Calculated properties

- TiCuGaGe (P4/nmm): r²SCAN states at the Fermi level 0.54 per eV per atom
- LaYPtGa (Amm2): r²SCAN states at the Fermi level 0.63 per eV per atom
- Ta3Ga (Cmcm, No. 63): r²SCAN states at the Fermi level 0.39 per eV per atom
- YMg5Ag2 (Immm): r²SCAN states at the Fermi level 0.46 per eV per atom
- PuIn (P4/mmm): r²SCAN states at the Fermi level 1.23 per eV per atom
- TaV6Mo5 (Cmmm): r²SCAN states at the Fermi level 0.91 per eV per atom
- Ba2GaSn2 (Amm2, No. 38): r²SCAN states at the Fermi level 0.43 per eV per atom
- Ni14RhCu (Amm2, No. 38): r²SCAN states at the Fermi level 1.20 per eV per atom
- LaRh2Sb2 (P4/nmm): r²SCAN states at the Fermi level 0.58 per eV per atom
- La2Pd4AgSb3 (P-4m2): r²SCAN states at the Fermi level 0.33 per eV per atom
- Zr2FeSb (P2_1/m, No. 11): r²SCAN states at the Fermi level 0.65 per eV per atom
- CoAs2 (cobalt diarsenide) (Pnnm, No. 58): r²SCAN states at the Fermi level 0.28 per eV per atom
- MgIr4Zn2Sn (P4/mmm): r²SCAN states at the Fermi level 0.23 per eV per atom
- LaMgIn2Al (I-4m2, No. 119): r²SCAN states at the Fermi level 0.54 per eV per atom
- La2PtCu2 (C2/m, No. 12): r²SCAN states at the Fermi level 0.58 per eV per atom
- Pt2B (Fddd, No. 70): r²SCAN states at the Fermi level 0.26 per eV per atom
- Ag2PdGeSe4 (I-4, No. 82): r2SCAN+rVV10 states at the Fermi level 0.74 per eV per atom
- Ag3SF6 (Cmc2_1, No. 36): r2SCAN+rVV10 states at the Fermi level 0.030 per eV per atom
- MgZr2Ru5Si2 (P4/mbm): r²SCAN states at the Fermi level 0.47 per eV per atom
- Bi3IrO7 (P-1, No. 2): r²SCAN states at the Fermi level 0.099 per eV per atom
- Sr2Au3GaAl4 (P-4m2, No. 115): r²SCAN states at the Fermi level 0.42 per eV per atom
- Mn4As6S3 (R3m, No. 160): r²SCAN states at the Fermi level 0.29 per eV per atom
- SrZnSi (P-6m2, No. 187): r²SCAN states at the Fermi level 0.35 per eV per atom
- Ir3Zn8 (C2/m, No. 12): r²SCAN states at the Fermi level 0.24 per eV per atom